Simulation summary

Within a collision-limit estimate on PBE0-D3(BJ), the gas-phase reaction Zr(NMe2)2(OH)2 → Zr(NMe2)2(OH) + OH (remark: not checked against measurements) is found to have a log10 of an upper bound on the high-pressure rate constant in s⁻¹ (200 °C) of -38.6, a log10 of an upper bound on the high-pressure rate constant in s⁻¹ (300 °C) of -28.9 and a log10 of an upper bound on the high-pressure rate constant in s⁻¹ (400 °C) of -22.1.
Within transition-state theory on r2SCAN+rVV10, the reaction MoCl5 → MoCl4* + Cl* at a full inhibitor layer of pivalic acid (bound by tBuCOOH + OH* → C5H9O2* + H2O; 3.6 per nm²), less one molecule per cell, on amorphous Al2O3 with 7.2 OH per nm² (1.11 nm² cell, gas at 10 Pa) (remark: not checked against measurements; from a constrained structure, not a true saddle; one patch of a glass that a learned potential made; the constraint may raise the top; the slab has a lower form; with estimated vibrations) is found to have a Arrhenius activation energy of the reaction from the adsorbed state (400 °C) of 0.62 eV, a log10 of the prefactor of the reaction from the adsorbed state in s⁻¹ (400 °C) of 10.3, a log10 of the rate constant of the reaction from the adsorbed state in s⁻¹ (400 °C) of 5.7 and a log10 of the reaction probability per collision (400 °C) of -6.1.
Within r2SCAN+rVV10, the band of the wag of CH2 bonded to C and S (mixed with the rock of CH3 bonded to C; one mode per cell) at the reacting site after the step EtSH → SEt* + H* (EtSH dissociates at a bond to H) on bare Mo(110) (1.1 nm² cell) (remark: such values missed their lab check in r2SCAN+rVV10; the product may have lower forms) is found to have a harmonic wavenumber of 1238 cm-1 and a harmonic wavenumber with D in place of H of 986 cm-1.
gaseous Mn(OH)2 (name: dihydroxomanganese) was studied in binary-encounter-Bethe (BEB) theory on Hartree-Fock orbitals with an ωB97M-V threshold (remark: not checked against measurements; Hartree-Fock's electronic state may differ from DFT's), where its electron-impact ionization rate coefficient (Maxwellian electrons, kT = 2 eV) equals 9.8e-17 m³/s, its electron-impact ionization rate coefficient (Maxwellian electrons, kT = 3 eV) equals 9.4e-16 m³/s, its electron-impact ionization rate coefficient (Maxwellian electrons, kT = 5 eV) equals 7e-15 m³/s and its electron-impact ionization rate coefficient (Maxwellian electrons, kT = 10 eV) equals 4e-14 m³/s.
Within transition-state theory on ωB97M-V, the gas-phase reaction Sc(iPr-amd)3 + H2O → Sc(OH)(iPr-amd)2 + HiPr-amd (iPr-amd: N,N'-diisopropylacetamidinato) (remark: not checked against measurements; the saddle lies below the separated products; the reactants first form a complex; the barrier from the reactants' complex may be much higher) is found to have a log10 of the rate per molecule in s⁻¹ under 100 Pa of the co-reactant (200 °C) of 2.0, a log10 of the rate per molecule in s⁻¹ under 100 Pa of the co-reactant (300 °C) of 1.9 and a log10 of the rate per molecule in s⁻¹ under 100 Pa of the co-reactant (400 °C) of 1.8.
Within rev-vdW-DF2//r2SCAN+rVV10, an inhibitor layer of (dimethylamino)trimethylsilane (bound by SiMe3(NMe2) → SiC5H14N* + ½ H2) on Cu (111), bare (1.48 nm² of surface per supercell) (remark: r2SCAN+rVV10 missed its lab check on layers' densities and losses; this layer may not form) is found to have a reaction energy per added molecule (from 0 to 0.7 per nm²) of 0.21 eV, a reaction energy per added molecule (from 0.7 to 1.3 per nm²) of 0.31 eV and a reaction energy per added molecule (from 1.3 to 2 per nm²) of 0.23 eV.
Within transition-state theory on HSE06-D3(BJ)//r2SCAN+rVV10, MoO2Cl2 adsorbed on a full inhibitor layer of dichlorodimethylsilane (bound by SiMe2Cl2 + H* → SiC2H6Cl* + HCl; 2.8 per nm²), less one molecule per cell, on OH-terminated amorphous SiO2 (4.1 OH nm⁻²) (1.45 nm² of surface per supercell) (remark: not checked against measurements; one patch of a glass that a learned potential made; the slab has a lower form; with estimated vibrations) is found to have a Arrhenius activation energy of molecular desorption (400 °C) of 0.80 eV, a log10 of the rate constant of molecular desorption in s⁻¹ (250 °C) of 9.9, a log10 of the rate constant of molecular desorption in s⁻¹ (400 °C) of 11.6 and a log10 of the rate constant of molecular desorption in s⁻¹ (550 °C) of 12.7.
Pt incorporated on the Ga sublattice in ZB gallium(III) arsenide (M_tot = 1 μ_B at q = 0, M_tot = 0 μ_B at q = -1) was studied in HSE06 (remark: the spin is unsure; a lower electronic state was found; such barriers missed their lab check, and real ones can be far lower), where its classical capture barrier from the configuration-coordinate curves (electron capture at charge 0) equals 1.20 eV, its Marcus capture barrier (electron capture at charge 0) equals 0.34 eV and its Marcus capture barrier (hole capture at charge -1) equals 0.40 eV.
the dissociation of adsorbed OH into adsorbed H and O on Ni/Si-terminated NiSi(111) was studied in rev-vdW-DF2 (remark: not checked against measurements), where its reaction energy (each species adsorbed separately) equals -0.51 eV.
Within HSE06, oxygen interstitial close to the amorphous Al2O3/amorphous InGa3Zn2O8 interface (depth of 2.9 Å in amorphous Al2O3 from interface 2, 4 Al neighbor(s) in charge state +2, 3 Al neighbor(s) in charge state -2) (remark: one site in one model; shallow levels aren't counted; the defect moves or rebonds away from this site) is found to have a stable charge with the Fermi level at the VBM of amorphous InGa3Zn2O8 of 2 e and a stable charge with the Fermi level at the CBM of amorphous InGa3Zn2O8 of -2 e.
Within r2SCAN + a Boltzmann size-effect model, Al2NiSc (Cmcm) ((001) top surface, current along [100], single crystal with fully diffuse surfaces) (remark: not checked against measurements; its bulk resistivity comes from a calculation that missed its lab check) is found to have a thin-film resistivity at 295 K (5 nm thick) of 20.8 μΩ cm, a thin-film resistivity at 295 K (10 nm thick) of 16.2 μΩ cm and a thin-film resistivity at 295 K (20 nm thick) of 13.6 μΩ cm.
Within r2SCAN ΔSCF, an In atom (neighbours O at 2.08, 2.13, 2.15, 2.18 and 2.21 Å; H at 1.89 Å; nearest metal Zn at 3.13 Å; 1.89 Å from the defect) at an O vacancy holding one H (charge +1; as H on metal; the missing O was bonded to 4 In; nearest metals In at 2.2 Å, In at 2.3 Å, In at 2.5 Å, In at 2.7 Å and Zn at 2.9 Å) in a-In-Zn-O (cation ratio In:Zn = 5:1) (remark: not checked against measurements; a learned potential made the glass; without the cell's charged background, about 0.2 eV higher per unit of positive charge) is found to have a core-level In 3d binding-energy shift (relative to its element's mean in the defect-free film) of -0.24 eV.